Simulation summary

When InScS₂ in P6₃/mmc (-1% equibiaxial strain in (101̄0)) is calculated with PBEsol, the volume is 21.1 Å3/atom.